First-principles data

formula	space group	system	method	remark	result
monoclinic ZrO2	-	oxygen divacancy, 0 charge state, on the oxygen site with 4 zirconium neighbors between 2.15 and 2.27 Å	DFT (r2SCAN)	such values missed their lab check, which had only other elements	Zr 3d ΔBE (initial state, defective minus perfect crystal, 2-atom average at 1.8 Å from the defect center) -0.60 eV; Zr 3d ΔBE (initial state, defective minus perfect crystal, 2-atom average at 3.0 Å from the defect center) -0.44 eV; initial-state Zr 3d core-level shift ΔE_B with respect to the perfect crystal for the atom at 3.3 Å from the defect centre -0.22 eV; initial-state Zr 3d core-level shift ΔE_B with respect to the perfect crystal for the atom at 3.4 Å from the defect centre -0.22 eV
HfZrO4	Pc	Sb on Hf's site, polar orthorhombic phase, Hf and Zr in alternate (001) planes, charge +1	DFT (r2SCAN)	such values missed their lab check, which had only other elements	Zr 3d ΔBE (initial state, defective minus perfect crystal, 2-atom average at 3.4 Å from the defect center) 0.21 eV; initial-state Zr 3d core-level shift ΔE_B with respect to the perfect crystal for the atom at 3.5 Å from the defect centre 0.23 eV; initial-state Zr 3d core-level shift ΔE_B with respect to the perfect crystal for the atom at 3.6 Å from the defect centre 0.08 eV; initial-state Zr 3d core-level shift ΔE_B with respect to the perfect crystal for the atom at 3.7 Å from the defect centre 0.20 eV